Simulation summary

product complex of the gas-phase reaction Hf(N(CH3)2)3Cp + cyclo[NHSiH2NHSiH2] → Hf(cyclo[NSiH2NHSiH2])(N(CH3)2)2Cp + HN(CH3)2, singlet; second reactant: a molecular model of a silazane ring of two Si; surface modeled: silicon nitride; r²SCAN-D4//ωB97X-D3(BJ) (remark: not checked against measurements; a structure keeps a stray imaginary mode); ΔH(298 K) relative to separated reactants: -71.8 kJ mol⁻¹
intermediate in the gas-phase reaction PtCl2(CO)2 + SiH2Cl2 → Pt(SiHCl2)Cl(CO)2 + HCl, singlet, whose only reacting bonds are the old Pt-Cl and the new Pt-Si; r²SCAN-D4//ωB97X-D3(BJ) (remark: not checked against measurements); ΔH(298 K) relative to separated reactants: 26.6 kJ mol⁻¹
the reactant complex of the gas-phase abstraction AlF3 + CH3 → AlF2 + CH3F, doublet; PBE0-D3(BJ)//ωB97X-D3(BJ) (remark: not checked against measurements); ΔH(298 K) relative to separated reactants: -48.6 kJ mol⁻¹
product complex of the gas-phase protolysis Pt(acac)2 + HI → Pt(acac)I + Hacac, singlet; Hacac: acetylacetone (enol), acac: acetylacetonate; PBE0-D3(BJ)//ωB97X-D3(BJ) (remark: not checked against measurements); ΔH(298 K) relative to separated reactants: -74.5 kJ mol⁻¹